Simulation summary

Task: estimate the r2SCAN result for Ba$_{2}$Ag$_{2}$Au$_{4}$Al (space group I4/mmm).
Answer: mean net atomic charge of Ba from Bader analysis 1.36 e, mean net atomic charge of Ag from Bader analysis -0.28 e, mean net atomic charge of Au from Bader analysis -0.95 e and mean net atomic charge of Al from Bader analysis 1.63 e

Q: What does r2SCAN give for Ce2Ir5B2 (space group R-3m)?
A: The bulk modulus is 224 GPa.

Q: What does r2SCAN give for Ca$_{2}$CoNi$_{2}$As$_{3}$ (space group Immm)?
A: The n(As 4p) per atom summed over filled states is 4.1 and the arsenic 4p band centre (filled states only, Fermi level at zero) is -3.91 eV.

Q: What does r2SCAN give for CeOs$_{2}$Si$_{2}$ (space group I4/mmm)?
A: The ε′(633 nm) is 2.0 and the imaginary permittivity ε″ at 633 nm is 15.